Computed values

| formula | space group | case | method | energy relative to the unstrained cell [meV/atom] | uniaxial stress, positive in tension [GPa] |
|---|---|---|---|---|---|
| Nb3WO8 | P2/m | -3% uniaxial strain along [010], other dimensions held | PET-MAD-S 1.6 (machine-learned potential) | 11.24 | -10.88 |